{"compound": "hexagonal AgAu5", "space_group": "P-62m", "method": "GGA-PBEsol", "D(E) averaged from about 0.2 eV below to about 0.2 eV above E_F [states/eV per atom]": 0.292, "Drude plasma energy ħω_p averaged over directions [eV]": 8.251, "ω_p (basal plane) [eV]": 8.229, "Drude plasma energy ħω_p along the c axis [eV]": 8.295, "direction-averaged resistivity scaling figure of merit (ρ_0λ) [10⁻¹⁶ Ω m²]": 8.916, "ρλ figure of merit for basal-plane transport [10⁻¹⁶ Ω m²]": 8.857}